First-principles data

Formula  Symmetry  System  Theory  Remark  Result
NaBr·2H₂O  P2₁/c  O_Br  HSE  -  transition level (+/−) above E_v 2.00 eV; transition level (+/−) below E_c 3.74 eV
strontium yttrium oxide  Fd-3m  Tb_Y, growth conditions most conducive to defect formation  r²SCAN with HSE06 band edges  -  E_form at the VBM (q = 0) 0.08 eV
KHoP₄O₁₂ (110) surface  C2/c  terminated by O over Ho, from the bulk band edges  HSE  4f levels left out  ionization potential 8.23 eV
Zr₃NbSe₈  R-3m  -  r²SCAN+rVV10  -  net moment μ_net of the free-standing layer 0.99 μB per formula unit; monolayer thickness t (top to bottom atomic plane) 3.20 Å; single-layer strain on separation from the parent crystal 0.0 %; bulk layer spacing d 6.34 Å; shortest distance between atoms in adjacent layers 3.79 Å
H-LaBO3  P21/m  (11-1) surface, ending in O over O and O  r²SCAN  -  energy of occupied surface states above the valence band maximum 0.21 eV; average surface stress (f_xx + f_yy)/2 (positive in tension) 1.4 N/m
InGeS₃  P-31m  P_S, growth conditions most conducive to defect formation  r²SCAN+rVV10 with HSE06 band edges  -  formation energy ΔE_f with the Fermi level at the center of the bandgap 1.49 eV
VFeB (10-10) surface  P-62m  terminated by Fe over B  r²SCAN  -  electron work function 4.34 eV
ScAl₃C₃ (10-10) surface  P6₃/mmc  terminated by Al₂C (out of Al₃C₃) over AlC₂ (out of Al₃C₃) and 2 Sc, from the bulk band edges  HSE  -  ionization potential 4.14 eV
m-hafnium dioxide  -  V_O-C_O associate  r²SCAN  -  complex binding energy (C_O•• + V_O•• ⇌ (C_O–V_O)••••, isolated defects minus complex) 0.16 eV; complex binding energy (C_O′′ + V_O•• ⇌ (C_O–V_O)×, isolated defects minus complex) 1.97 eV; complex binding energy (C_O′′ + V_O• ⇌ (C_O–V_O)′, isolated defects minus complex) 1.09 eV; complex binding energy (C_O′′ + V_O× ⇌ (C_O–V_O)′′, isolated defects minus complex) 0.30 eV
PdTeO₃  C2/m  -  r²SCAN+rVV10  -  formation enthalpy -0.82 eV/atom
zinc blende gallium antimonide  -  diffusion of interstitial O, charge state 0  HSE  -  migration barrier in all three dimensions 1.45 eV
CrNbS5  P21/m  -  r²SCAN+rVV10  -  monolayer thickness t (top to bottom atomic plane) 7.27 Å; bulk layer spacing d 7.79 Å; shortest distance between atoms in adjacent layers 3.10 Å
LaAsO4  I41/a  As vacancy  HSE  -  triple donor level (3+/2+) above E_v 0.94 eV; triple donor level (3+/2+) below E_c 5.34 eV; double donor level (2+/+) above E_v 1.90 eV; double donor level (2+/+) below E_c 4.37 eV; donor level (+/0) above E_v 2.77 eV; donor level (+/0) below E_c 3.50 eV
InSiP₃  Pnma  O_P, growth environment most conducive to this defect, lattice site 4c (0.13, 0.25, 0.1)  r²SCAN with HSE06 band edges  -  formation energy ΔE_f with the Fermi level at the center of the bandgap 2.00 eV
PtO2N2  R-3m  S on O's site, in equilibrium with the phases into which the crystal would decompose  r²SCAN+rVV10 with HSE06 band edges  -  formation energy ΔE_f with the Fermi level at the center of the bandgap 1.80 eV
SrVO3  P21/m  Sr and V on each other's sites, charge: 0  r²SCAN+U  ends as another defect, in which an exchanged atom lies far from the site that it was given  E_f (close antisite pair) 3.82 eV
BaAgAsS₃ (110) surface  C2/m  terminated by BaAgS over S, from the bulk band edges  HSE  -  ionization potential 5.40 eV
CaMgSi  Pnma  -  r²SCAN with HSE06 band edges  -  p-type pinning level above the valence band edge -0.91 eV; n-type doping limit below the CBM -0.67 eV
2H-molybdenum(IV) sulfide  -  N_S  r²SCAN+rVV10 with HSE06 band edges  -  acceptor level (0/−) above E_v 0.14 eV; acceptor level (0/−) below E_c 1.33 eV
Y₃Co₁₁B₄ (10-11) surface  P6/mmm  terminated by Co over YCo₃B  r²SCAN  -  electron work function 4.07 eV
theta-aluminium oxide  -  Hᵢ  HSE  -  transition level (+/−) above E_v 4.35 eV; transition level (+/−) below E_c 2.23 eV
Nb₂PS₁₀  P2₁2₁2  As_S, 4c (0.17, 0.11, 0.6)  r²SCAN+rVV10 with HSE06 band edges  -  donor level (+/0) above E_v 0.30 eV; donor level (+/0) below E_c 2.06 eV; acceptor level (0/−) above E_v 1.23 eV; acceptor level (0/−) below E_c 1.13 eV
Gd₂Ir₃Al₉ (110) surface  Cmcm  terminated by Al over GdIr₂Al₅  r²SCAN  -  shift of the outer Al atoms toward the vacuum, relative to the slab midplane -0.07 Å
rock salt strontium telluride  Fm-3m  Fe_Sr, growth conditions most conducive to defect formation  r²SCAN+rVV10 with HSE06 band edges  -  E_form at the VBM (q = +2) 1.64 eV; E_form at the VBM (q = +1) 1.20 eV; E_form at the VBM (q = 0) 1.70 eV; E_form at the VBM (q = -1) 3.38 eV; E_form at the VBM (q = -2) 6.58 eV